Relaxed structures from a DFT study of Mg on Al's site at the Al core of the 30° Shockley partial in AlP (F-43m)

They can include metastable forms and reference structures, such as a clean host or a free molecule. Learned potentials proposed many of the starting structures, and made any amorphous part.

The defect in the perfect supercell (Al287MgP288, charge -1), relaxed in r2SCAN:
576
Lattice="20.1282 -18.9771 0 20.1282 18.9771 0 0 0 15.4947" pbc="T T T"
P 20.127 -16.605 0
Al 22.362 -15.815 0
P 15.655 -13.439 0
P 22.362 -13.443 0
Al 24.599 -12.652 0
Al 17.891 -12.65 0
P 11.182 -10.277 0
P 17.89 -10.278 0
P 24.596 -10.281 0.001
Al 13.418 -9.487 0
Al 20.128 -9.488 0
P 13.418 -7.115 0
P 20.125 -7.117 0
P 26.81 -7.117 0.014
Al 8.946 -6.324 0
Al 15.655 -6.324 0
Al 22.363 -6.327 0
P 8.946 -3.952 0
P 15.656 -3.953 0
P 22.366 -3.954 0
P 29.08 -3.958 0
Al 4.471 -3.163 0
Al 11.182 -3.161 0
Al 17.893 -3.163 0
Al 24.607 -3.167 -0.001
P 4.472 -0.791 0
P 11.182 -0.79 0
P 17.894 -0.792 -0.001
P 24.604 -0.792 0
P 31.302 -0.764 0.015
P 38.021 -0.791 0
Al 6.708 0.001 0
Al 13.419 0.002 0
Al 20.131 -0.001 -0.001
Al 26.844 -0.004 -0.001
P 6.709 2.371 0
P 13.419 2.372 0
P 20.13 2.371 -0.001
P 26.84 2.371 0
P 33.547 2.378 0.001
Al 8.946 3.165 0.001
Al 15.657 3.163 -0.001
Al 22.367 3.162 -0.001
Al 29.075 3.165 0
Al 35.783 3.165 0
P 8.946 5.532 0
P 15.657 5.53 -0.001
P 22.366 5.534 -0.001
P 29.074 5.539 0
Al 11.184 6.335 -0.001
Al 17.89 6.328 0
Al 24.602 6.325 0
Al 31.311 6.327 0
P 17.892 8.697 -0.001
P 24.602 8.698 -0.001
Al 13.434 9.492 0.021
Al 20.125 9.489 0
Al 26.837 9.49 0
P 20.133 11.861 -0.001
P 26.839 11.862 0
Al 15.655 12.635 0.021
Al 22.365 12.651 -0.001
P 22.365 15.023 0
Al 17.883 15.809 -0.001
Al 20.126 18.975 0.001
P 13.473 11.821 0.084
Al 19.007 -15.816 1.936
P 19.008 -13.443 1.937
P 25.72 -13.441 1.936
Al 21.244 -12.652 1.937
Al 14.536 -12.65 1.937
P 14.536 -10.277 1.937
P 21.243 -10.28 1.938
P 27.958 -10.278 1.935
Al 10.064 -9.487 1.937
Al 16.773 -9.488 1.937
Al 23.481 -9.489 1.937
P 10.065 -7.114 1.936
P 16.772 -7.115 1.937
P 23.47 -7.118 1.942
P 30.195 -7.113 1.931
Al 12.3 -6.324 1.936
Al 19.009 -6.326 1.937
Al 25.706 -6.327 1.943
Al 32.451 -6.342 1.938
P 5.591 -3.952 1.937
P 12.301 -3.952 1.937
P 19.011 -3.954 1.936
P 25.72 -3.954 1.939
P 32.426 -3.958 1.932
Al 7.827 -3.161 1.937
Al 14.537 -3.162 1.936
Al 21.249 -3.164 1.936
Al 27.963 -3.168 1.93
Al 34.66 -3.172 1.928
P 1.119 -0.79 1.937
P 7.827 -0.79 1.937
P 14.538 -0.791 1.936
P 21.249 -0.792 1.936
P 27.956 -0.791 1.939
P 34.664 -0.794 1.935
Al 3.354 0.001 1.937
Al 10.064 0.001 1.937
Al 16.776 -0.001 1.936
Al 23.487 -0.002 1.936
Al 30.189 0.013 1.944
Al 36.898 -0.004 1.935
P 3.354 2.373 1.937
P 10.064 2.371 1.937
P 16.776 2.369 1.936
P 23.485 2.371 1.936
P 30.189 2.385 1.942
P 36.9 2.371 1.936
Al 5.591 3.165 1.936
Al 12.301 3.164 1.937
Al 19.012 3.163 1.936
Al 25.722 3.161 1.936
Al 32.429 3.165 1.937
P 12.302 5.532 1.936
P 19.012 5.533 1.936
P 25.721 5.535 1.936
P 32.428 5.539 1.938
Al 7.83 6.33 1.935
Al 14.544 6.313 1.944
Al 21.247 6.325 1.936
Al 27.956 6.328 1.937
P 14.549 8.671 1.95
P 21.249 8.697 1.936
P 27.956 8.7 1.936
Al 10.071 9.496 1.929
Al 16.775 9.487 1.94
Al 23.483 9.489 1.936
P 16.802 11.858 1.95
P 23.486 11.861 1.936
Al 19.024 12.649 1.944
Al 25.72 12.653 1.936
P 19.012 15.023 1.936
Al 21.245 15.814 1.937
P 20.127 -16.605 3.873
Al 22.363 -15.814 3.873
P 15.654 -13.442 3.874
P 22.364 -13.442 3.874
Al 17.89 -12.652 3.874
Al 24.602 -12.65 3.873
P 11.182 -10.277 3.874
P 17.889 -10.279 3.874
P 24.601 -10.279 3.873
Al 13.418 -9.487 3.874
Al 20.126 -9.489 3.874
Al 26.841 -9.487 3.871
P 13.417 -7.115 3.873
P 20.122 -7.117 3.875
P 26.837 -7.116 3.874
Al 8.947 -6.324 3.873
Al 15.654 -6.325 3.873
Al 22.359 -6.326 3.877
Al 29.08 -6.33 3.866
P 8.946 -3.952 3.874
P 15.655 -3.953 3.873
P 22.364 -3.954 3.874
P 29.075 -3.955 3.873
P 35.782 -3.957 3.871
Al 4.472 -3.161 3.874
Al 11.182 -3.161 3.874
Al 17.893 -3.164 3.873
Al 24.604 -3.164 3.874
Al 31.316 -3.168 3.866
P 4.473 -0.789 3.874
P 11.183 -0.79 3.874
P 17.894 -0.794 3.872
P 24.601 -0.791 3.874
P 31.309 -0.791 3.874
P 38.019 -0.793 3.873
Al 6.709 0.002 3.874
Al 13.42 0.001 3.874
Al 20.131 -0.001 3.872
Al 26.84 -0.002 3.874
Al 33.547 -0.005 3.871
P 6.71 2.374 3.874
P 13.42 2.37 3.874
P 20.131 2.37 3.872
P 26.838 2.372 3.874
P 33.546 2.371 3.873
Al 8.947 3.167 3.873
Al 15.66 3.155 3.876
Al 22.367 3.162 3.872
Al 29.073 3.169 3.877
Al 35.782 3.161 3.873
P 8.947 5.537 3.873
P 15.663 5.521 3.879
P 22.367 5.534 3.872
P 29.073 5.541 3.875
Al 11.186 6.33 3.872
Al 17.895 6.323 3.875
Al 24.602 6.325 3.873
Al 31.31 6.328 3.874
P 11.185 8.699 3.871
P 17.898 8.693 3.875
P 24.603 8.698 3.873
Al 13.425 9.488 3.873
Al 20.131 9.487 3.875
Al 26.838 9.491 3.873
P 13.422 11.858 3.889
P 20.143 11.859 3.879
P 26.84 11.863 3.872
Al 15.658 12.645 3.872
Al 22.372 12.651 3.876
P 22.367 15.024 3.874
Al 17.888 15.809 3.872
Al 20.125 18.975 3.873
Al 19.008 -15.816 5.81
P 19.009 -13.442 5.81
P 25.72 -13.441 5.81
Al 14.536 -12.652 5.81
Al 21.246 -12.652 5.81
P 14.535 -10.279 5.81
P 21.245 -10.279 5.81
P 27.958 -10.278 5.81
Al 10.063 -9.486 5.81
Al 16.771 -9.489 5.81
Al 23.484 -9.488 5.81
P 10.064 -7.114 5.81
P 16.769 -7.116 5.81
P 23.481 -7.116 5.81
P 30.191 -7.115 5.81
Al 12.3 -6.324 5.81
Al 19.005 -6.326 5.81
Al 25.722 -6.327 5.81
Al 32.432 -6.329 5.81
P 5.593 -3.952 5.81
P 12.301 -3.952 5.81
P 19.009 -3.954 5.81
P 25.72 -3.954 5.81
P 32.426 -3.953 5.81
Al 7.828 -3.16 5.81
Al 14.537 -3.163 5.81
Al 21.247 -3.163 5.81
Al 27.961 -3.167 5.81
Al 34.664 -3.17 5.81
P 1.117 -0.791 5.81
P 7.828 -0.789 5.81
P 14.538 -0.792 5.81
P 21.247 -0.791 5.81
P 27.957 -0.792 5.81
P 34.664 -0.794 5.81
Al 3.353 0.001 5.81
Al 10.065 0.003 5.81
Al 16.777 -0.006 5.81
Al 23.484 -0.001 5.81
Al 30.195 -0.002 5.81
Al 36.899 -0.004 5.81
P 3.354 2.373 5.81
P 10.065 2.373 5.81
P 16.779 2.362 5.81
P 23.484 2.372 5.81
P 30.191 2.373 5.81
P 36.9 2.371 5.81
Al 5.591 3.165 5.81
Al 12.302 3.165 5.81
Al 19.014 3.16 5.81
Al 25.72 3.163 5.81
Al 32.428 3.161 5.81
P 12.302 5.535 5.81
P 19.016 5.53 5.81
P 25.72 5.536 5.81
P 32.428 5.536 5.81
Al 7.83 6.329 5.81
Al 14.541 6.323 5.81
Al 21.25 6.324 5.81
Al 27.954 6.331 5.81
P 14.542 8.692 5.81
P 21.253 8.695 5.81
P 27.955 8.703 5.811
Al 10.07 9.491 5.81
Al 16.776 9.486 5.81
Al 23.486 9.488 5.81
P 16.781 11.858 5.81
P 23.494 11.86 5.81
Al 19.014 12.648 5.81
Al 25.725 12.653 5.811
P 19.01 15.022 5.81
Al 21.244 15.813 5.81
P 20.127 -16.605 7.747
Al 22.363 -15.814 7.747
P 15.654 -13.442 7.747
P 22.364 -13.442 7.747
Al 17.89 -12.652 7.747
Al 24.602 -12.65 7.748
P 11.182 -10.277 7.747
P 17.889 -10.28 7.747
P 24.601 -10.279 7.747
Al 13.418 -9.487 7.747
Al 20.126 -9.489 7.747
Al 26.841 -9.487 7.749
P 13.417 -7.115 7.747
P 20.122 -7.117 7.745
P 26.836 -7.116 7.747
Al 8.947 -6.324 7.748
Al 15.654 -6.325 7.748
Al 22.359 -6.326 7.743
P 8.946 -3.952 7.747
P 15.655 -3.953 7.748
P 22.364 -3.954 7.746
P 29.075 -3.955 7.748
P 35.782 -3.957 7.749
Al 4.473 -3.162 7.747
Al 11.182 -3.161 7.747
Al 17.893 -3.164 7.748
Al 24.604 -3.164 7.747
P 4.473 -0.79 7.747
P 11.183 -0.79 7.747
P 17.894 -0.793 7.749
P 24.601 -0.791 7.746
P 31.309 -0.791 7.747
P 38.019 -0.793 7.748
Al 6.709 0.002 7.747
Al 13.42 0.001 7.747
Al 20.131 -0.001 7.748
Al 26.84 -0.002 7.747
Al 33.546 -0.005 7.749
P 6.71 2.374 7.747
P 13.42 2.37 7.747
P 20.131 2.37 7.748
P 26.838 2.372 7.746
P 33.546 2.371 7.747
Al 8.947 3.167 7.747
Al 15.66 3.155 7.745
Al 22.367 3.162 7.748
Al 29.073 3.169 7.744
Al 35.782 3.161 7.747
P 8.947 5.537 7.748
P 15.663 5.521 7.742
P 22.367 5.534 7.748
P 29.072 5.541 7.745
Al 11.186 6.33 7.748
Al 17.895 6.323 7.746
Al 24.602 6.325 7.748
Al 31.31 6.328 7.747
P 11.185 8.699 7.749
P 17.899 8.693 7.745
P 24.603 8.698 7.748
Al 13.425 9.488 7.748
Al 20.132 9.487 7.746
Al 26.838 9.491 7.748
P 13.421 11.859 7.73
P 20.143 11.858 7.742
P 26.84 11.863 7.749
Al 15.658 12.645 7.748
Al 22.373 12.651 7.745
P 22.367 15.024 7.747
Al 17.888 15.809 7.748
Al 20.125 18.975 7.747
Al 29.081 -6.33 7.755
Al 31.316 -3.168 7.755
Al 19.007 -15.816 9.684
P 19.008 -13.443 9.684
P 25.72 -13.441 9.684
Al 21.244 -12.652 9.684
Al 14.536 -12.65 9.684
P 14.536 -10.277 9.684
P 21.243 -10.28 9.683
P 27.958 -10.277 9.685
Al 10.064 -9.487 9.684
Al 16.773 -9.488 9.684
Al 23.481 -9.489 9.683
P 10.065 -7.114 9.685
P 16.772 -7.115 9.684
P 23.47 -7.118 9.678
P 30.195 -7.112 9.69
Al 12.3 -6.324 9.685
Al 19.009 -6.326 9.684
Al 25.706 -6.327 9.677
Al 32.451 -6.342 9.681
P 5.591 -3.952 9.684
P 12.301 -3.952 9.684
P 19.011 -3.954 9.684
P 25.719 -3.953 9.682
P 32.426 -3.959 9.69
Al 7.827 -3.161 9.684
Al 14.537 -3.162 9.684
Al 21.249 -3.164 9.684
Al 27.963 -3.168 9.691
Al 34.66 -3.172 9.692
P 1.119 -0.79 9.683
P 7.827 -0.79 9.684
P 14.538 -0.791 9.684
P 21.249 -0.792 9.685
P 27.956 -0.791 9.682
P 34.664 -0.794 9.686
Al 3.354 0.001 9.684
Al 10.064 0.001 9.684
Al 16.776 -0.001 9.685
Al 23.487 -0.002 9.685
Al 30.189 0.013 9.677
Al 36.898 -0.004 9.686
P 3.354 2.373 9.684
P 10.064 2.371 9.684
P 16.776 2.369 9.685
P 23.485 2.371 9.685
P 30.189 2.385 9.678
P 36.9 2.371 9.684
Al 5.591 3.165 9.684
Al 12.301 3.164 9.684
Al 19.012 3.162 9.685
Al 25.722 3.162 9.685
Al 32.428 3.165 9.683
P 12.302 5.532 9.684
P 19.012 5.533 9.685
P 25.721 5.535 9.685
P 32.428 5.539 9.683
Al 7.83 6.33 9.686
Al 14.544 6.313 9.676
Al 21.247 6.325 9.685
Al 27.956 6.328 9.684
P 14.549 8.671 9.67
P 21.249 8.697 9.685
P 27.956 8.7 9.685
Al 10.071 9.496 9.692
Al 16.775 9.487 9.68
Al 23.483 9.489 9.685
P 16.803 11.858 9.67
P 23.487 11.861 9.685
Al 19.024 12.649 9.676
Al 25.72 12.653 9.685
P 19.013 15.023 9.684
Al 21.245 15.814 9.684
P 13.474 11.821 11.535
P 20.127 -16.605 11.621
Al 22.363 -15.815 11.62
P 15.654 -13.439 11.62
P 22.362 -13.443 11.62
Al 17.891 -12.65 11.621
Al 24.599 -12.652 11.621
P 11.182 -10.277 11.621
P 17.89 -10.278 11.621
P 24.596 -10.282 11.619
Al 13.418 -9.487 11.621
Al 20.128 -9.488 11.621
Al 26.835 -9.488 11.623
P 13.418 -7.115 11.621
P 20.125 -7.116 11.621
P 26.81 -7.117 11.606
Al 8.946 -6.324 11.621
Al 15.655 -6.324 11.621
Al 22.363 -6.327 11.62
Al 29.055 -6.341 11.633
P 8.946 -3.952 11.621
P 15.656 -3.953 11.621
P 22.366 -3.954 11.621
P 29.08 -3.958 11.62
P 35.782 -3.958 11.625
Al 4.471 -3.163 11.621
Al 11.182 -3.161 11.621
Al 17.893 -3.163 11.621
Al 24.607 -3.166 11.622
Al 31.318 -3.14 11.633
P 4.472 -0.791 11.621
P 11.182 -0.79 11.621
P 17.894 -0.792 11.621
P 24.604 -0.792 11.621
P 31.302 -0.764 11.606
P 38.022 -0.791 11.621
Al 6.708 0.001 11.621
Al 13.419 0.002 11.621
Al 20.131 -0.001 11.621
Al 26.843 -0.003 11.622
Al 33.545 0.002 11.623
P 6.709 2.371 11.621
P 13.419 2.372 11.621
P 20.13 2.371 11.622
P 26.839 2.372 11.621
P 33.547 2.377 11.619
Al 8.946 3.165 11.62
Al 15.657 3.163 11.622
Al 22.367 3.162 11.621
Al 29.075 3.166 11.621
Al 35.783 3.165 11.621
P 8.947 5.533 11.621
P 15.657 5.53 11.622
P 22.366 5.534 11.622
P 29.074 5.539 11.621
Al 11.184 6.335 11.621
Al 17.891 6.328 11.621
Al 24.602 6.325 11.621
Al 31.311 6.327 11.621
P 11.186 8.7 11.625
P 17.892 8.697 11.622
P 24.602 8.698 11.622
Al 13.434 9.492 11.599
Al 20.125 9.489 11.621
Al 26.837 9.49 11.621
P 20.133 11.861 11.622
P 26.839 11.862 11.621
Al 15.656 12.635 11.599
Al 22.365 12.651 11.622
P 22.365 15.023 11.621
Al 17.882 15.809 11.621
Al 20.126 18.975 11.62
Al 19.013 -15.809 13.558
P 25.71 -13.453 13.558
P 19.011 -13.437 13.558
Al 14.536 -12.65 13.558
Al 21.247 -12.649 13.558
P 14.536 -10.277 13.558
P 21.245 -10.278 13.558
P 27.937 -10.305 13.558
Al 10.064 -9.487 13.558
Al 16.773 -9.488 13.558
Al 23.483 -9.488 13.558
Al 30.167 -9.484 13.558
P 30.085 -7.155 13.557
P 10.065 -7.114 13.558
P 16.772 -7.115 13.558
P 23.477 -7.116 13.557
Al 12.3 -6.324 13.558
Al 19.009 -6.326 13.558
Al 25.719 -6.33 13.558
Mg 32.427 -6.325 13.557
P 5.591 -3.952 13.558
P 12.3 -3.952 13.558
P 19.011 -3.954 13.558
P 25.723 -3.956 13.558
P 32.428 -3.84 13.557
Al 7.827 -3.161 13.558
Al 14.537 -3.161 13.558
Al 21.25 -3.164 13.558
Al 27.967 -3.171 13.558
Al 34.652 -3.141 13.557
P 1.116 -0.793 13.558
P 7.827 -0.79 13.558
P 14.538 -0.791 13.558
P 21.249 -0.792 13.558
P 27.959 -0.793 13.558
P 34.683 -0.765 13.558
Al 3.351 -0.003 13.558
Al 10.064 0.002 13.558
Al 16.776 -0.001 13.558
Al 23.488 -0.002 13.558
Al 30.197 0.002 13.558
Al 36.909 0.012 13.558
P 3.35 2.368 13.558
P 10.064 2.372 13.558
P 16.776 2.369 13.558
P 23.485 2.371 13.558
P 30.191 2.378 13.558
P 36.907 2.384 13.558
Al 5.586 3.157 13.558
Al 12.301 3.168 13.558
Al 19.011 3.163 13.558
Al 25.723 3.161 13.558
Al 32.429 3.164 13.558
P 12.301 5.535 13.558
P 19.011 5.534 13.558
P 25.721 5.535 13.558
P 32.428 5.538 13.558
Al 7.818 6.314 13.558
Al 14.538 6.333 13.558
Al 21.246 6.326 13.558
Al 27.956 6.328 13.558
P 14.534 8.697 13.558
P 21.247 8.698 13.558
P 27.956 8.7 13.558
Al 16.765 9.494 13.558
Al 23.482 9.489 13.558
P 16.772 11.863 13.558
P 23.486 11.861 13.558
Al 19.002 12.647 13.558
Al 25.72 12.653 13.558
P 19.009 15.022 13.558
Al 21.241 15.811 13.558
Al 26.835 -9.488 15.492
Al 29.055 -6.342 15.482
P 35.783 -3.959 15.49
Al 31.319 -3.14 15.482
Al 33.546 0.002 15.492
P 11.186 8.699 15.49
